Computed values

Crystal; Space group; Case; Theory; Remark; Result
ZrVSe₄; P2/m; -; rVV10+SOC; -; net spin moment 0.2 Bohr magnetons per atom
Pt₂AuGa₂(100); P4/mbm; t_film = 3.7 Å; MS-B86bl; -; electronic density of states near the Fermi level (within about 0.2 eV) 0.428 states/eV per atom
Heusler NbCo2Al; Fm-3m; -; PBEsol+DMFT; -; "largest persistent d-electron local moment in the paramagnet 0.545 Bohr magnetons; maximum instantaneous local moment of a d shell 1.706 Bohr magnetons; mass enhancement m*/m 2.001"
Ga₆NP₅; P3m1; neutral vacant P site (site 3 of 5), supercell of 48 atoms; GGA-PBEsol; doubtful: the moment doesn't fit the electron count, so bands are partly filled on this k-mesh; "net spin magnetization integrated over the cell 0.778 Bohr magnetons; highest spin magnetic moment among all atomic sites 0.045 Bohr magnetons"
Sr₆Sn₂O; P2₁/c; neutral Sr antisite on the Sn site, 36-atom supercell, elemental reference states; HSE; doubtful: it includes the strain energy of another functional's geometry; formation energy 5.0 eV
D022 TaPd₃; I4/mmm; substitutional Al on the Ta site, 1 in every 9 substituted; r²SCAN; -; "unit cell dimension a 3.900 Å; cell parameter along the c axis 7.954 Å; average distance from the dopant site to its 12 nearest neighbors 2.781 Å; volumetric strain based on volume per atom -0.403 %"
Cr₂CoNi₅; I4/mmm; -; r²SCAN; doubtful; net spin moment 0.4 Bohr magnetons per atom
Mn₅Si; P6̄2m; neutral Si antisite on the Mn site (next to 10 Mn and 2 Si), supercell of 36 atoms; GGA-PBEsol; -; electronic density of states near the Fermi level (within about 0.4 eV) 1.063 states/eV per atom
Pd₁₃In₃; Amm2; substitutional Ga on the In site (next to 1 In and 11 Pd), 1 in every 6 substituted; r²SCAN+D3(BJ); -; electronic density of states near the Fermi level (within about 0.4 eV) 0.757 states/eV per atom
Ga₆P₂As₃Sb; Pmm2; neutral native P interstitial, 24-atom supercell, elemental reference states; r²SCAN; -; formation energy 3.2 eV
chalcopyrite CuAlSe₂; I4̄2d; substitutional Sc on the Cu site, 1 in every 8 substituted; GGA-PBEsol; -; substitution energy 0.4 eV
B2 VRu; -; substitutional Lu on the vanadium site, 6.25% Lu substitution; GGA-PBEsol; -; "unit cell dimension a 2.992 Å; average distance from the dopant site to its 8 nearest neighbors 2.712 Å; volumetric strain based on volume per atom 2.167 %"